Computed values

1. Si(100)-(2×1) slab with one OH at the same end of every dimer in a row and one H at the opposite end, surface Si atom (bonded to O and 2 Si, and to O of the adsorbate; 1.5 Å below the adsorbate-free surface's top heavy atom) beside reacted CF3COOH (inserted into a surface Si-Si bond), coverage 0.85 per nm²: r2SCAN ΔSCF on r2SCAN+rVV10 geometries (remark: other products may be lower) core-level Si 2p3/2 binding energy (from the vacuum level of the adsorbate-free surface, calibrated to one measured line) 105.36 eV, core-level Si 2p3/2 binding-energy shift (relative to the substrate's own line) 1.79 eV, initial-state part of the Si 2p3/2 shift (relative to the substrate's own line) 1.03 eV, final-state (screening) part of the Si 2p3/2 shift (relative to the substrate's own line) 0.76 eV